* In3AsSb2 (I-4m2), (100) surface, 4.5 Å film: HSE06+D3(BJ) IP 5.19 eV
* ordered Sn0.25Si0.25Ge0.5 (#160), (11-20) facet, 6.2 Å film, hydrogen-capped: PBEsol IP 4.68 eV